DFT results

Task: estimate the PBEsol result for Sr2Ru4SiGe3 (space group Amm2) (remark: doubtful: it relaxed to a cell whose proportions differ from the given one's by over 8%).
Answer: longitudinal speed of sound in a polycrystal 4.784 km/s, transverse speed of sound in a polycrystal 2.819 km/s and elastic Debye temperature 351.7 K

Q: What does PET-MAD-S 1.6 (machine-learned potential) give for rhombohedral Cd2Zn5S7 (space group R3m) (remark: without LO-TO splitting)?
A: The top optical phonon is 354 cm⁻¹.

Q: What does PBEsol give for monoclinic Ta2NbCN2 (space group Cm)?
A: The density of states within about 0.4 eV of the Fermi level is 0.405 states/eV per atom, the shear modulus (Hill average) is 216.2 GPa, the Young's modulus (Hill average) is 533.6 GPa, the highest zone-centre vibration of the computed cell is 650.6 cm⁻¹, the energy of mixing from Ta2NbN3 and Ta2NbC3 in the Amm2 structure is -29.59 meV/atom and the Poisson's ratio (Hill average) is 0.234.

Task: estimate the HISS result for tetragonal Ca4GeAs (space group P4/mmm) (on the lattice of Ca4SnAs).
Answer: calculated band gap 0.00 eV